{"compound": "Mg6In2N", "space_group": "P4/mmm", "system": "In-site Al, 1 of 8 replaced", "method": "GGA-PBEsol", "substitution energy [eV]": 0.46}
{"compound": "C15 NbCr2", "system": "Cr-site Ge, 1 of 16 replaced", "method": "MACE-MPA-0 (machine-learned potential)", "substitution energy [eV]": -0.94}
{"compound": "K4Cu2SbBi", "space_group": "Amm2", "system": "Sn substituting for Sb, 1 in 4", "method": "mBEEF", "remark": "doubtful: it includes the strain energy of another functional's geometry", "substitution energy [eV]": 1.50}
{"compound": "Y9In3N2", "space_group": "P-3m1", "system": "In-site Pb (site 2 of 2), 1 of 6 replaced", "method": "SCAN+rVV10", "remark": "doubtful: it includes the strain energy of another functional's geometry", "substitution energy [eV]": -0.04}
{"compound": "L12 PtNi3", "space_group": "Pm-3m", "system": "Ni-site Pd, 1 of 24 replaced", "method": "SevenNet-l3i5 (machine-learned potential)", "substitution energy [eV]": 0.36}
{"compound": "CdI2-type SnSe2", "system": "Se-site Ge, 1 of 18 replaced", "method": "rVV10", "remark": "doubtful: it relaxed to a cell whose proportions differ from the given one's by over 8%", "substitution energy [eV]": 0.73}
{"compound": "PdAu7", "space_group": "Fm-3m", "system": "Pd-site Cd, 1 of 4 replaced", "method": "r²SCAN", "substitution energy [eV]": -0.15}
{"compound": "TaNb2Fe8Al", "space_group": "P3m1", "system": "Fe-site Cu (site 2 of 4), 1 of 24 replaced", "method": "r²SCAN", "substitution energy [eV]": 0.43}
{"compound": "CaAuZn3", "space_group": "C2/c", "system": "Au-site Cd, 1 of 6 replaced", "method": "GGA-PBEsol", "substitution energy [eV]": 0.97}
{"compound": "Sn5Te6", "space_group": "C2/m", "system": "Te-site P (site 1 of 2), 1 of 18 replaced", "method": "GGA-PBEsol", "substitution energy [eV]": 0.85}
{"compound": "Y2Pt2Sn", "space_group": "P4/mbm", "system": "Fe substituting for Pt, 1 in 12", "method": "r²SCAN", "remark": "doubtful: it includes the strain energy of another functional's geometry", "substitution energy [eV]": 3.81}
{"compound": "chalcopyrite CuAlS2", "system": "Cu-site As, 1 of 10 replaced", "method": "BEEF-vdW", "remark": "doubtful: it includes the strain energy of another functional's geometry", "substitution energy [eV]": 2.84}
{"compound": "InSnSb2", "space_group": "R-3m", "system": "In-site Mg, 1 of 7 replaced", "method": "r2SCAN+SOC", "remark": "doubtful: it includes the strain energy of another functional's geometry", "substitution energy [eV]": -0.21}
{"compound": "K5LiSb2", "space_group": "R-3m", "system": "Li-site Zn, 1 of 4 replaced", "method": "LDA", "remark": "doubtful: it includes the strain energy of another functional's geometry", "substitution energy [eV]": 1.23}
{"compound": "LaZnSi", "space_group": "P-6m2", "system": "Zn-site Li, 1 of 8 replaced", "method": "PET-OMAD-S (machine-learned potential)", "substitution energy [eV]": 0.43}
{"compound": "Li2CaMgCl6", "space_group": "R3", "system": "Mg-site Ag, 1 of 4 replaced", "method": "r2SCAN+D3(BJ)-ATM", "substitution energy [eV]": 5.43}
{"compound": "TiIr2RhAl4", "space_group": "R-3m", "system": "Ga substituting for Al (8-fold site), 1 in 16", "method": "r2SCAN+D3(BJ)", "remark": "not the ground state", "substitution energy [eV]": 0.56}
{"compound": "Cr2Hf2WC5", "space_group": "R-3m", "system": "V substituting for W, 1 in 4", "method": "r²SCAN", "substitution energy [eV]": -1.10}
{"compound": "Fr2LaAgBr6", "space_group": "Fm-3m", "system": "Br-site Cl, 1 of 18 replaced", "method": "HSE", "remark": "doubtful: it includes the strain energy of another functional's geometry", "substitution energy [eV]": -0.29}
{"compound": "perovskite Ti3AlC", "system": "Ti-site Nb, 1 of 24 replaced", "method": "BEEF-vdW", "substitution energy [eV]": 0.57}
{"compound": "In6GaP5As2", "space_group": "Cm", "system": "Sb substituting for As (site 1 of 2), 1 in 6", "method": "PET-OMat-S+D3(BJ) (machine-learned potential)", "substitution energy [eV]": 0.59}
{"compound": "Y2CuZnAs2O2", "space_group": "P-4m2", "system": "Al substituting for Zn, 1 in 4", "method": "r2SCAN+SOC", "remark": "doubtful: it includes the strain energy of another functional's geometry", "substitution energy [eV]": -0.81}
{"compound": "Chevrel-phase Mo3S4", "system": "Mo-site In, 1 of 12 replaced", "method": "HSE", "remark": "doubtful: it includes the strain energy of another functional's geometry", "substitution energy [eV]": 2.35}
{"compound": "Zr2TaC2N", "space_group": "P3m1", "system": "C-site B (next to 3 Ta and 3 Zr), 1 of 8 replaced", "method": "SCAN", "remark": "doubtful: it includes the strain energy of another functional's geometry", "substitution energy [eV]": 0.46}
{"compound": "BaIr2In9", "space_group": "P6/mmm", "system": "Ir-site Ru, 1 of 4 replaced", "method": "GGA-PBEsol", "substitution energy [eV]": 0.22}
{"compound": "Sr8MgIn2", "space_group": "Immm", "system": "Sn substituting for In, 1 in 6", "method": "MACE-MPA-0 (machine-learned potential)", "substitution energy [eV]": -0.57}
{"compound": "D019 Mn3Ga", "system": "Ga-site vanadium, 1 of 6 replaced", "method": "r2SCAN+rVV10", "remark": "not the ground state; doubtful", "substitution energy [eV]": 0.19}
{"compound": "L12 CrPt3", "space_group": "Pm-3m", "system": "Rh substituting for Cr, 1 in 8", "method": "MACE-MPA-0 (machine-learned potential)", "substitution energy [eV]": 1.29}
{"compound": "Ga2S3", "system": "Ga-site Zn (6-fold site) in a sheet, 1 of 16 replaced", "method": "r²SCAN", "substitution energy [eV]": 1.31}
{"compound": "Y3Co2Sn3", "space_group": "P-1", "system": "Sn-site Pb (3-fold site), 1 of 12 replaced", "method": "AM05", "remark": "doubtful: it includes the strain energy of another functional's geometry", "substitution energy [eV]": 0.84}
{"compound": "Sc2CrPt9", "space_group": "P4/mmm", "system": "Sc-site Ta, 1 of 4 replaced", "method": "r2SCAN+rVV10", "remark": "doubtful: it includes the strain energy of another functional's geometry", "substitution energy [eV]": 0.98}
{"compound": "FeIr3", "space_group": "P4/mmm", "system": "Sb substituting for Ir (site 2 of 2), 1 in 24", "method": "r²SCAN", "substitution energy [eV]": 0.46}